Q: What does GGA-PBEsol give for thortveitite-type indium disilicate (uniaxial ε_[100] = +2.4%, ε_⊥ = 0)?
A: The calculated band gap is 2.66 eV.

Q: What does r²SCAN give for AlB2-type magnesium diboride (at 9 GPa)?
A: The resistivity times mean free path, ρλ (in the basal plane) is 8.341 10⁻¹⁶ Ω m² and the resistivity times mean free path, ρλ (along c) is 9.942 10⁻¹⁶ Ω m².

Task: estimate the r²SCAN result for tetragonal Ba2BiTaO6 in #123.
Answer: formation energy -2.60 eV/atom

Task: estimate the GGA-PBE result for GeSb in Fm-3m (+1% biaxial strain in the (001) plane).
Answer: volume 25.1 Å³/atom